First-principles data

Compound	Symmetry	Theory	Density of states at the Fermi level [per eV per atom]
Ni₄Ti₃Sc	R3̄m	r2SCAN meta-GGA	0.70